Computed values

| Formula | System | Method | Remark | Result |
|---|---|---|---|---|
| interstitial O at the hcp Ru (12 -10 -2 3)/(-4 -6 10 13) asymmetric 53° boundary | site ranked 135 of 161 by stability with a machine-learned interatomic potential (1 = most stable), 0.77 solute atoms/nm² | PBEsol + Landauer transport | the same calculation in r2SCAN missed its lab check on pure metals' clean boundaries; may depend on the cell's size | specific resistance added to the clean boundary's 0.068 fΩ m²; specific resistance 0.856 fΩ m²; mean electron reflection probability (incident from the (12 -10 -2 3) grain) 54.0 %; mean electron reflection probability (incident from the (-4 -6 10 13) grain) 60.9 %; Landauer conductance per area 0.6714 ×10¹⁵ S/m² |
| Ni at the symmetric Σ11 (113)[1-10] tilt GB in face-centered cubic Cu | substitutional at Cu site, 3.14 solute atoms/nm² | r2SCAN + Landauer transport | this method missed its lab check on pure metals' clean boundaries; the solute hardly binds there; the solute's site lies off the boundary plane; may not be converged | specific resistance added to the clean boundary's 0.0507 fΩ m²; specific resistance 0.116 fΩ m²; mean electron reflection probability 11.6 %; Landauer conductance per area 1.003 ×10¹⁵ S/m² |
| Sc at the Σ3 (111) symmetric tilt boundary about [1-10] in bcc Mo | substitutional at Mo site, 1.45 solute atoms/nm² | r2SCAN + Landauer transport | this method missed its lab check on pure metals' clean boundaries; may not be converged | specific resistance added to the clean boundary's -0.003 fΩ m²; specific resistance 0.784 fΩ m²; mean electron reflection probability 48.7 %; Landauer conductance per area 0.6213 ×10¹⁵ S/m² |